First-principles data

La₃Rh₉B₂Sb [P3̄m1, #164], Cl at the B position, 1 in 4; HSE06 (remark: doubtful: it includes the strain energy of another functional's geometry); substitution energy E_sub: 2.10 eV
antiperovskite Ni₃ZnC, Cu at the Zn position, 1 in 8; HSE06 (remark: doubtful: it includes the strain energy of another functional's geometry); substitution energy E_sub: 0.82 eV
WTi₃Mo₂C₆ [C2/m, #12], (110) facet, 8.6 Å film; GGA-PBEsol; DOS within ~0.2 eV of EF: 0.427 states/eV per atom
LaHf₂Ir₂ [I4/mmm, #139], neutral Ir vacancy, 25-atom cell, from the pure elements; HSE06 (remark: doubtful: it includes the strain energy of another functional's geometry); energy of formation: 4.29 eV